Calculated properties

r2SCAN run on Pb2TeSe in P4/mmm finished: highest zone-centre vibration of the computed cell = 93.50 cm⁻¹
PBE run on IrPd2NiGe2 in P2_1/m, neutral Pd_Ge defect (next to 3 Ir, 1 Ni and 5 Pd), supercell size: 24 atoms finished: density of states within about 0.4 eV of the Fermi level = 0.563 states/eV per atom
revTPSS run on Mg4SnSiO8 in F-43m, neutral Si_Mg defect, supercell size: 28 atoms (remark: doubtful: the moment doesn't fit the electron count, so bands are partly filled on this k-mesh) finished: net spin moment of the cell = 0.887 μB, largest spin moment on one atom = 0.273 μB
PBEsol run on rock-salt NaCl in Fm-3m, (001) surface, 14.0 Å film finished: electron affinity = 1.69 eV; vs measured: NaCl (Fm-3m): electron affinity = 0.5 eV (single crystal, from Ag vacuum threshold minus Ag contact barrier, internal photoemission threshold)
RPBE run on CdSb4 in P2_1/c, (001) face, slab thickness = 4.5 Å finished: ionization energy = 3.96 eV
r2SCAN run on MgZnO2 in R3m finished: lattice constant a = 3.229 Å, lattice constant c = 15.71 Å, density = 4.272 g/cm³, mean distance to the nearest neighbour = 1.967 Å, shortest distance between two atoms = 1.962 Å
PBEsol run on GaGeTe, neutral V_Ga defect in a sheet, supercell size: 24 atoms (remark: doubtful) finished: work function = 4.67 eV
PBEsol run on HfZrC2 in R-3m finished: lattice constant a = 3.279 Å, lattice constant c = 16.07 Å
PBEsol run on HfVO4 in P2_1, (001) face, slab thickness = 14.9 Å finished: work function = 2.75 eV
r2SCAN+rVV10 run on WMoTe4 in Cm (remark: doubtful) finished: mean electron mass = 0.53 m_e
LDA run on Fe2CoNi in Cm, (010) face, slab thickness = 5.0 Å finished: density of states within about 0.2 eV of the Fermi level = 1.198 states/eV per atom, spin polarisation near the Fermi level = -70.93 %, largest spin moment on one atom = 2.966 μB
WC run on Co in Fm-3m, Sn substituting for Co, 1 in 27 finished: density of states within about 0.4 eV of the Fermi level = 1.138 states/eV per atom, spin polarisation near the Fermi level = -63.68 %, largest spin moment on one atom = 1.725 μB